Calculated properties

r2SCAN+rVV10 gives C15H11ClN4 in #2 an electron DOS effective mass of 6.9 m₀, an effective density of states for electrons at T = 300 K of 4.5e+20 cm^-3, an energy separation to the next conduction band of 0.00 eV, a hole eff. mass of 2.4 m₀, a hole DOS effective mass of 7.1 m₀ and an effective DOS N_v (T = 300 K) of 4.7e+20 cm^-3.

DFT (r2SCAN) gives Mg2Sb in #12 a mean Bader basin volume V_Bader of Mg of 8.7 Å^3 and a mean Bader basin volume V_Bader of Sb of 54.2 Å^3.

DFT (r2SCAN) predicts that LaScRuO6 in #149 has an electric field gradient V_zz at La of -7.06 ×10²¹ V/m², an asymmetry parameter η of the La EFG tensor of 0.00, a La quadrupolar coupling magnitude of 35.2 MHz, a highest pure quadrupole resonance frequency of lanthanum of 7.53 MHz, an electric field gradient V_zz at Sc of 1.27 ×10²¹ V/m² and an asymmetry parameter η of the Sc EFG tensor of 0.00.

DFT (r2SCAN) predicts that Zr2CTe in #194 (remark: metallic, and in good metals electrons carry most of the heat) has a carrier thermal conductivity at 300 K according to the Wiedemann–Franz law of 41 W/(m·K), a ratio of bulk modulus to shear modulus of 1.47, a longitudinal sound velocity of 6.07 km s⁻¹, a transverse acoustic velocity of 3.62 km s⁻¹, an average acoustic velocity of 4.01 km s⁻¹, a T_Debye of 454 K and a glass limit of κ_lat of 1.1 W/(m·K).